Computed values

With HISS, we obtain for monoclinic SSe2TeW2 (Cm) (remark: doubtful: it includes the strain energy of another functional's geometry) a mixing enthalpy with respect to Imm2 W2S3Te and Imm2 W2Se3Te of 9.644 meV per atom.